Calculated properties

| formula | symmetry | case | method | remark | net spin magnetisation per cell [μB] | max. atomic spin moment m$_s$ [μB] |
|---|---|---|---|---|---|---|
| BiSb3Se6 | - | Ti substituting for Sb (site 1 of 3) in a sheet, 1 in 6 | DFT-PBEsol | doubtful: the moment doesn't fit the electron count, so bands are partly filled on this k-mesh | 0.778 | 0.451 |
| ordered In$_{0.75}$Ga$_{0.25}$As | #160 | gallium-site iron (FeGa), 1 out of 4 | DFT-PBE | doubtful: the moment doesn't fit the electron count, so bands are partly filled on this k-mesh | 4.551 | 3.314 |